1. O vacancy in the vicinity of the a-In₃GaZn₂O₈/a-Al₂O₃ interface, site with 1 Al, 1 Ga and 1 In neighbors in amorphous In₃GaZn₂O₈, 0.6 Å away from interface 2: r²SCAN (remark: one site in one model; shallow levels aren't counted; a lower structure may be missing) stable defect charge from VBM to CBM of amorphous In₃GaZn₂O₈ 2 e